When orthorhombic Ca<sub>2</sub>PN<sub>3</sub> (space group #36) is calculated with GW (G0W0@r2SCAN), the calculated VBM–CBM gap is 3.9 eV.
We ran DD-PBE0 on Zr2Pt2GaSb (space group I-42d) (+2.4% uniaxial strain along [110], other dimensions held) and found that its calculated VBM–CBM gap is 1.2 eV.
When tetragonal InGaBi<sub>2</sub> (space group #122) is calculated with r2SCAN+SOC, the calculated VBM–CBM gap is 0.0 eV.
We ran PBEsol+DMFT on VIrSb (space group F-43m) (at 2.5 GPa) and found that its calculated VBM–CBM gap is 0.0 eV.
We ran DD-RSH-CAM on monoclinic In<sub>3</sub>GaTe<sub>2</sub>SeS (space group #8) and found that its calculated VBM–CBM gap is 1.5 eV.
We ran HISS on orthorhombic vanadium dioxyfluoride (VO<sub>2</sub>F) (space group #74) and found that its calculated VBM–CBM gap is 1.9 eV.
When monoclinic Be<sub>2</sub>Ge<sub>2</sub>BiSb<sub>3</sub> (space group #5) is calculated with HISS, the calculated VBM–CBM gap is 0.6 eV.
We ran optB86b-vdW on orthorhombic MgIrZn (space group #74) and found that its calculated VBM–CBM gap is 0.0 eV.